Computed values

We ran DFT (PBEsol) on a pseudomorphic monolayer of Ru on Mo(110) (remark: the added element's arrangement is assumed) and found that its electron work function is 4.57 eV.